Task: estimate the DFT-r2SCAN result for TiO2-II.
Answer: density 4.33 g/cm³, energy above competing phases 8 meV/atom and cohesive energy 6.77 eV/atom
When it is measured, the density is 4.37 g/cm³ (srilankite). When TiO2 (phase not stated) is measured, the cohesive energy is 6.62 eV per atom.